Simulation summary

crystal & space group & theory & remark & effective mass of electrons [m_e] \\
\hline
KIrS$_{2}$ & P$\bar{3}$m1, trigonal & GGA-PBEsol & - & 0.43 \\
Al$_{3}$GaSb$_{2}$Bi$_{2}$ & Fmm2, orthorhombic & HSE & doubtful & 0.11 \\
PbSn4O9 & C2 & LDA & - & 1.68 \\
Rb$_{2}$H$_{2}$S & C2/c, monoclinic & AM05 & - & 0.62 \\